{"compound": "Sr₂Au₁₅In₂", "space_group": "R3̄m", "method": "r2SCAN meta-GGA", "abs(CQ) for In [MHz]": 185, "frequency of the uppermost In NQR line [MHz]": 30.9}